VASP (PBEsol) run on silicon containing 4×10¹³ aluminum atoms/cm³ and strained by +0.6% finished: Eb = 37.5 meV, square root of the mean-square radius = 2.79 nm
effective-mass theory with HSE06 parameters and dopant level run on GaP at strain ε = +0.5% (Mg content 1.5×10¹³ cm⁻³) finished: Eb = 44.6 meV
VASP (r2SCAN) run on −0.08% strained InP with Hg doping of 1 × 10¹⁶ cm⁻³ finished: Eb = 69.7 meV, square root of the mean-square radius = 1.78 nm, carrier freezeout temperature (Tfo) = 143 K
VASP (PBEsol) run on InP at strain ε = +0.5% (Cd content 1×10¹³ cm⁻³) finished: Eb = 37.3 meV, square root of the mean-square radius = 2.76 nm, carrier freezeout temperature (Tfo) = 45.0 K